Within HSE06, MgNa₂SiSe₄ (I-42m, No. 121) (cell parameters taken from MgAg₂SiSe₄) is found to have a calculated E_gap of 2.86 eV.
Within PBEsol, CsGaF4 (P4/mmm) is found to have an electron effective mass of 0.51 mₑ.
BaLa (Cmmm) was studied in HSE06, where its volume per atom equals 48.9 Å^3/atom.
Within PBEsol, GeSi₂ (Imma, No. 74) (-3% equibiaxial strain in (001)) is found to have a volume per atom of 20.1 Å^3/atom.
Ta₂Ru (P4/mmm, No. 123) was studied in r2SCAN (remark: without LO-TO splitting), where its highest optical phonon frequency at Γ equals 200 cm-1.
Na₂Sb₂STe₂Se (P1, No. 1) was studied in r2SCAN (remark: doubtful), where its mean high-frequency relative permittivity equals 9.993 and its zero-frequency electronic refractive index (directional average) equals 3.161.
CsRb3Sr2Ca2As4 (Fmm2) was studied in rev-vdW-DF2, where its E_form equals -0.84 eV/atom.
Within SCAN, LaPbSbO₆ (P312, No. 149) (+2% equibiaxial strain in (11-20)) is found to have a strain energy per atom of 5.690 meV/atom and an average in-plane normal stress (+ tensile, − compressive) of 3.186 GPa.
Within HSE03, CaNi2LiZn2 (P-3m1) (remark: without LO-TO splitting) is found to have a highest optical phonon frequency at Γ of 369 cm-1.
Within HSE06, SnSiO4 (Cmmm) (remark: doubtful: it includes the strain energy of another functional's geometry) is found to have an E_form of -2.12 eV/atom.
TaWAs₂ (Imm2, No. 44) was studied in LDA, where its lowest zone-center optical phonon frequency (negative if imaginary) equals 123.0 cm-1.
geikielite (MgTiO₃) (R-3, No. 148) was studied in GLLB-SC, where its calculated E_gap equals 5.94 eV. In experiments on it, the band gap is 3.7 eV (298 K).
Ca₄CoCuAg₂N₂ (I4/mmm, No. 139) (cell parameters taken from Sr₄CoCuAg₂N₂) was studied in LDA, where its total magnetic moment per atom equals 0.07 μ_B/atom.
Sr2CdAgIn2 (Cm) was studied in rev-vdW-DF2, where its DOS within ~0.4 eV of E_F equals 0.479 states/eV per atom.
Ti₄Pd₃PtGe₄ (P-43m, No. 215) was studied in BEEF-vdW, where its polycrystalline longitudinal elastic wave velocity v_l equals 4.951 km/s, its v_t (polycrystal) equals 2.426 km/s and its Debye temperature from elastic wave velocities equals 310.0 K.
Within HISS+SOC, Cd₃HgZn₂Te₆ (P3m1, No. 156) (at a pressure of 1 GPa) is found to have a volume per atom of 31.9 Å^3/atom.
PbHgSTe (Pmm2, No. 25) was studied in HSE06, where its electron effective mass equals 0.41 mₑ.
Within HSE06, Ga₃Al₃P₂Sb₄ (P3m1, No. 156) (+1.5% [11-20] uniaxial strain, lateral dimensions fixed) (remark: doubtful: the k-mesh, or the interpolation on it, may be too coarse) is found to have a strain energy per atom of 2.344 meV/atom and a uniaxial tensile stress (negative in compression) of 1.838 GPa.
CsCuC₂ (P4/mmm, No. 123) was studied in vdW-DF3-opt2, where its calculated lowest direct band-gap energy E_dir equals 1.525 eV.
Within optB86b-vdW, Ga₄AlN₂As₃ (R3m, No. 160) is found to have a calculated E_gap of 0.00 eV.
Within r2SCAN, CsPOBrCl₃ (P1, No. 1) is found to have a D_calc of 2.946 g/cm^3, a mean distance to the closest neighbouring atom of 2.147 Å, a lattice parameter along the a axis of 5.869 Å, a lattice parameter b of 5.979 Å, a cell parameter along the c axis of 6.692 Å and a mean first-shell distance at the P site of 1.474 Å.
Be₂Zn₃CdSe₂Te₄ (C2, No. 5) ([100] axis strained uniaxially by -1%) was studied in r2SCAN, where its lowest zone-center optical phonon frequency (negative if imaginary) equals 46.19 cm-1.
Sn₃Si₂C₃ (Fmm2, No. 42) was studied in HISS, where its calculated E_gap equals 0.00 eV.
CsPbInCl₆ (P312, No. 149) ([11-20] axis strained uniaxially by -1.6%) was studied in MS1, where its volume per atom equals 38.0 Å^3/atom.